Calculated properties

amorphous SiO2/largely crystalline HfO2 with a mixed oxide layer of 75% Sr and 25% Tc | r2SCAN with HSE06's opening (remark: a learned potential made the glass) | theoretical slab E_g 1.986 eV
titanium nitride (110) (rock salt type)/gallium(010) interface | r2SCAN+rVV10 | reversible work per unit area to separate the interface into two free surfaces 2.36 J/m^2 | work of adhesion (limited to the metal's work of cohesion) 2.36 J/m^2 | interfacial distance 2.08 Å
t-ZrO2(001) deposited on SrN2O6(100) | r2SCAN+rVV10 with HSE06 band edges | barrier height for holes going from ZrO2 to SrN2O6 0.28 eV | barrier height for electrons going from SrN2O6 to ZrO2 0.19 eV
magnesium chloride (0001) deposited on aluminum arsenide (110) | r2SCAN+rVV10 with HSE06 band edges | barrier height for holes going from MgCl2 to AlAs -3.24 eV | barrier height for electrons going from AlAs to MgCl2 1.78 eV